DFT results

According to rev-vdW-DF2, the dissociation of adsorbed SiCl2N(CH3)2 into adsorbed SiClN(CH3)2 and Cl on the Si/Ti-terminated Ti5Si3(0001) surface (remark: the program warned about an electronic state; the barrier may be too low, as DFT didn't follow the whole path) has a Si–Cl distance in the transition state, breaking bond of 2.73 Å, a TS imaginary mode frequency with a frozen slab (absolute value) of 32 cm-1, a net charge on the adsorbate at the saddle point (Bader partitioning) of -0.97 e and a zero-point energy correction to the forward activation energy of -0.03 eV.

At the rev-vdW-DF2 level, Si2Cl6(ads) → SiCl2SiCl3(ads) + Cl(ads) on Si-terminated IrSi(011), axes b < a < c, at an Ir precoverage of 19.1 nm⁻² (A = 1.57 nm²) (remark: the surface itself rearranges; the saddle is mainly another motion than the bond's breaking) shows a Si–Cl distance in the transition state, breaking bond of 2.08 Å, a TS imaginary mode frequency with a frozen slab (absolute value) of 38 cm-1, a net charge on the adsorbate at the saddle point (Bader partitioning) of 0.03 e and a zero-point energy correction to the forward activation energy of -0.01 eV.